DFT results

HSE06 predicts that ZnCd3Hg2Se4Te2 (Cm) has a calculated VBM–CBM gap of 0.4 eV.
PBEsol+SOC gives La6GaFeO2 (Fm-3m) (remark: not the ground state) a magnetization M of 0.3 μ_B/atom.